compound, space group, case, functional, remark, result
Sb3O4F, P2_1/c, F vacancy, DD-RSH-CAM, further charges may be stable, (-1/+1) transition level above the valence band 3.47 eV; (-1/+1) transition level below the conduction band 1.46 eV
Be2GeSiAs4, I-4, Sb on the Ge site, r²SCAN with HSE06 band edges, -, (0/+1) donor level above the valence band 1.20 eV; donor ionization energy (0/+1) 0.05 eV